Calculated properties

Compound	Space group	measured	Method	Result
FeVO4	Cmcm	FeVO4 (P-1): formation enthalpy -277.72 kcal/mol (298 K)	r2SCAN+U	formation energy from the elements -2.07 eV/atom
cesium tetrabromothallate(III) (CsTlBr4)	P2_1/c, monoclinic	-	r2SCAN+rVV10	formation energy from the elements -1.12 eV/atom
ThBPO3N2	P21/c	-	r2SCAN	formation energy from the elements -2.33 eV/atom
(103) Pt2Co2Ca surface	I4/mmm, tetragonal	-	r2SCAN	work function Φ 4.12 eV